Calculated properties

Tl$_3$Pr$_5$ (110) (I4/mcm), terminated by half a layer of Pr over Tl by r2SCAN meta-GGA => WF 3.08 eV